First-principles data

When MoCl4 adsorbed on Mo(110) precovered with 23.2 B per nm² (1.12 nm² cell) is calculated with RPBE//rev-vdW-DF2 (remark: the same calculation in rev-vdW-DF2 missed its lab check on clean surfaces; an adsorbed state may be short-lived; it may split as it lands), the change in adsorption energy from the clean surface (positive if weaker) is 1.56 eV.
When adsorbed H2 on Ru(0001) with preadsorbed CH2CHCHCH2 at 2.0 per nm² (surface cell area 1.02 nm²) is calculated with RPBE//rev-vdW-DF2 (remark: the same calculation in rev-vdW-DF2 missed its lab check on clean surfaces; an adsorbed state may be short-lived; it may split as it lands), the change in adsorption energy from the clean surface (positive if weaker) is 0.11 eV.